DFT results

Q: What does HISS give for a regular Si-Si bond near the interface of SiO2 on Si0.5Ge0.5(001) strained to Si (1.4 Å into the Si0.5Ge0.5 from interface 1, at a site bonded to 1 Ge + 1 O + 2 Si) (remark: one site in one model; shallow levels aren't counted)?
A: The charge state stable throughout the band gap of Si₀.₅Ge₀.₅ is 0.00 e.

Q: What does HISS give for a Si dangling bond (backed by two Si and one Ge) with added H near the interface of HfO2/SiO2 on Si0.5Ge0.5(001) strained to Si (d = 0.6 Å from interface 4 into Si₀.₅Ge₀.₅, lower Si₀.₅Ge₀.₅(001)/SiO₂ interface) (remark: one site in one model; shallow levels aren't counted; a lower structure may be missing)?
A: The charge state stable throughout the band gap of Si₀.₅Ge₀.₅ is 0.00 e.